{"compound": "TaTiZn4", "space_group": "Pmmm", "system": "on the lattice of ZrTiZn4", "method": "hybrid DFT (HSE06)", "density of states within about 0.2 eV of the Fermi energy [states/eV per atom]": 0.373}
{"compound": "CaGaSiN", "space_group": "P4/nmm", "method": "DFT (PBEsol)", "density of states within about 0.2 eV of the Fermi energy [states/eV per atom]": 0.181}
{"compound": "WP", "space_group": "P-6m2", "method": "r2SCAN-L", "density of states within about 0.2 eV of the Fermi energy [states/eV per atom]": 0.403, "average Fermi velocity [10⁵ m/s]": 6.456, "structural energy difference relative to the Pnma form [meV/atom]": -29.45}
{"compound": "Ni₃In₂Sb", "space_group": "P6/mmm", "method": "r2SCAN+SOC", "density of states within about 0.2 eV of the Fermi energy [states/eV per atom]": 0.655}